Simulation summary

TaNb₄Ni₄P₄ (space group #87) by r2SCAN meta-GGA => shear modulus 122 GPa, Young's modulus 310 GPa
Zr₃₁ReGa₁₆ (space group #42) by r2SCAN meta-GGA => formation energy -0.52 eV/atom
ordered Ca₂ZnGe₁.₂₅Si₀.₇₅O₇ (space group #1) by HSE06 hybrid DFT => computed band gap 5.34 eV
NaAlTe₂ (space group #140) by r²SCAN+rVV10 => net magnetic moment 0.00 μB/atom
KMgSb (space group #129) by r²SCAN+rVV10 => elongation of the equilibrium shape 1, flatness of the equilibrium shape 2.405, share of the equilibrium shape on its main form of face 45 %, mean surface energy of the equilibrium shape 0.39 J/m², formation energy of a 5 nm particle -0.630 eV per atom, sphericity of the equilibrium shape 0.81
BiIn₂GaS₆ (space group #11) by G0W0 with spin-orbit coupling => computed band gap 2.59 eV
Ba₂AgTe₄ (space group #115) by r2SCAN meta-GGA => computed band gap 0.00 eV
Sc₃TeS (space group #62) by r2SCAN meta-GGA => density 4.68 g/cm³, energy above competing phases 29 meV/atom, cohesive energy 4.84 eV/atom, states at Fermi level 0.66 per eV per atom
Zn2GeSiAs4 (space group I-4) by derived from a search for surface states (r²SCAN) (remark: may differ on a face or cut of like energy) => share of the crystal's semilocal gap that the face keeps 56 %
TlSrPS₄ (space group #62) by HSE06 hybrid DFT => computed least direct gap 2.99 eV, computed band gap with spin-orbit coupling 2.85 eV
luzonite-type Ga₀.₇₅Al₀.₂₅As by r2SCAN meta-GGA => volume 22.8 Å³/atom
CaMnI4 (space group C2/m) by r²SCAN+rVV10 => exfoliation energy 11.5 meV/Å²